First-principles data

Calculations on the decomposition of surface-bound CH4 to surface-bound CH3 and H on Si-terminated Mo3Si(110) bearing a CH3 precoverage of 7.4 per nm² (1.35 nm² cell) with RPBE//rev-vdW-DF2 (remark: the layer has a lower arrangement that the search missed; the barrier may be too high, as the path starts above the reactants' lowest state; the layer rearranges into a higher form than its reference, and a lower one may exist) yield an Ea from the adsorbed reactant of 2.06 eV, a saddle-point energy with respect to the gaseous reactant of 2.11 eV and a ΔEa,app (covered − clean), with gas-phase reference states of 0.72 eV.